Computed values

thortveitite-type In2Ge2O7, yttrium dopant on an indium site (Y_{In}), on 1 of 6 sublattice sites by ωB97X → theoretical largest eigenvalue gap in the neighborhood of the Fermi level 9.004 eV, theoretical energy gap between occupied and unoccupied states 9.004 eV [expt.: undoped In2Ge2O7 (C2/m): band gap 4.43 eV]
Ba5P4 (Cmce), (001) surface, 4.2 Å film by HSE12s → theoretical energy gap 0.54 eV
beta-SeO2, cadmium dopant on a selenium site (Cd_{Se}) (site 1 of 2), on 1 of 16 sublattice sites by HSE06+D3(BJ) (remark: doubtful: it includes the strain energy of another functional's geometry) → substitution energy E_sub 0.30 eV
InGaAl2P4 (P-4m2), neutral Al vacancy (site 2 of 3), 32-atom cell by DFT (r2SCAN) → average outward displacement of the defect's nearest neighbors -0.684 angstrom, greatest distance moved by any host atom 2.437 angstrom
triclinic Mg2Cd2Zn3S7 (P1), neutral magnesium self-interstitial (Mg_{i}), 28 atoms per supercell, pure elements as reference by hybrid DFT (HSE06) → E_form 1.75 eV
monoclinic Hf8C2N3 (C2/m), (100) facet, thickness t = 10.5 Å by DFT (PBEsol) → WF 4.91 eV
hexagonal Ta2NbMoSe8 (P-6m2), neutral selenium vacancy (V_{Se}) (site 1 of 4), supercell size: 36 atoms by DFT (r2SCAN) → N(E) within ~0.4 eV of EF 0.597 states/eV per atom
alpha-BiI (C2/m), Sn substituting for Bi (site 2 of 4), 12.5% Sn by rVV10 → theoretical energy gap between occupied and unoccupied states 0.000 eV
monoclinic La2PdNiCu (P21/m), (010) facet, thickness t = 6.2 Å by DFT (PBEsol) → WF 3.16 eV
monoclinic Zn4S3Se (Cm), neutral sulfur vacancy (V_{S}) (site 1 of 6), 32 atoms per supercell, pure elements as reference by r²SCAN+D3(BJ)-ATM (remark: doubtful: it includes the strain energy of another functional's geometry) → E_form 4.37 eV
LaAu4 (I4/mmm), (001) surface, 4.8 Å film by HISS → theoretical energy gap 0.00 eV
orthorhombic BaYAgSSe2 (Cmcm) by DFT (r2SCAN) → cell length a 4.241 angstrom, lattice constant b 14.07 angstrom, c 10.49 angstrom
tetragonal CaPdAgSi2 (I-4m2), (100) facet, thickness t = 8.4 Å by hybrid DFT (HSE06) → WF 3.94 eV
triclinic RuP3 (P-1), (001) facet, thickness t = 18.1 Å by SOGGA → WF 5.08 eV
MgHfSb (P4/nmm), (001) surface, 14.7 Å film by HSE12 (remark: doubtful: it includes the strain energy of another functional's geometry) → surface energy γ 0.61 J/m^2
tetragonal Ni5Cu4 (I4/mmm), (001) facet, thickness t = 5.2 Å by DFT (r2SCAN) → N(E) within ~0.2 eV of EF 0.900 states/eV per atom, spin polarisation near the Fermi level -69.32 %, max. atomic spin moment ms 0.781 μB